crystal, symmetry, system, theory, remark, substitution energy [eV]
In2GaAlSb4, P3m1, "Zn substituting for In (site 2 of 2), 1 in 8", GGA-PBE, doubtful, 0.14